DFT results

| formula | symmetry | case | method | remark | result |
|---|---|---|---|---|---|
| 1T-PtS2 | P-3m1 | on the lattice of PtSe2 | rev-vdW-DF2 | - | lowest zone-centre optic mode frequency (negative when imaginary) 246.2 cm-1 |
| La₂CoO₄ (lanthanum cobalt oxide) | #139 | (001) in-plane biaxial strain of +1.2% | SevenNet-l3i5 (machine-learned potential) | - | energy relative to the unstrained structure 2.088 meV per atom; mean biaxial stress (tension positive) 2.036 GPa |
| Ba₂ZrTiO₆ (barium zirconium titanium oxide) | #123 | +4.5% [001] uniaxial strain | PET-OMat-S+D3(BJ) (machine-learned potential) | - | energy relative to the unstrained structure 9.522 meV per atom; uniaxial tensile stress (negative in compression) 3.690 GPa |
| Br1 Fe1 P1 Rb1 | #9 | +1% [001] uniaxial strain | DFT-PBE | doubtful | calculated VBM–CBM gap 0.00 eV |
| TiMoN2 | P3m1 | - | SevenNet-l3i5 (machine-learned potential) | - | formation energy -1.01 eV/atom |
| InScAlN₃ (indium scandium aluminum nitride) | #4 | - | DFT (r2SCAN) | - | hole effective mass (harmonic mean over directions) 1.758 m₀ |
| ordered PtSi₀.₂₅Ge₀.₇₅ | #6 | (100) in-plane biaxial strain of +3%, no out-of-plane cell relaxation | PET-OMAD-S (machine-learned potential) | - | energy relative to the unstrained structure 27.54 meV per atom; mean biaxial stress (tension positive) 8.553 GPa |
| 1T-PtSe₂ | #164 | (0001) in-plane biaxial strain of -0.75% | PBE+D3(BJ) | - | N(E) within ~0.2 eV of EF 0.239 states/eV per atom; avg. Fermi velocity vF 4.665 10⁵ m/s; energy relative to the unstrained structure 1.347 meV per atom; mean biaxial stress (tension positive) -1.464 GPa |